First-principles data

r2SCAN+rVV10 predicts that Al5 Ga2 N6 O2 Rb1 (Cmc21) has a net moment of 0.00 μB/atom. r2SCAN+rVV10 gives Al1 As2 Ca3 Li1 S2 (R3m) a net moment of 0.00 μB/atom.